{"compound": "2H-molybdenum(IV) telluride", "space_group": "P63/mmc, no. 194", "system": "neutral Mo-site vacancy, 24-atom simulation cell, Te-rich chemical potentials", "method": "SevenNet-0 (machine-learned potential)", "remark": "doubtful: it includes the strain energy of another functional's geometry", "ΔE_f [eV]": 0.80}